Calculated properties

PtSeTe (P21/m), P dopant on a Te site, P doping level: 25%; optB88-vdW; D(E) averaged from about 0.4 eV below to about 0.4 eV above E_F: 0.289 states/eV per atom
Ti2Nb2C3N (R-3m); HSE06; D(E) averaged from about 0.2 eV below to about 0.2 eV above E_F: 0.275 states/eV per atom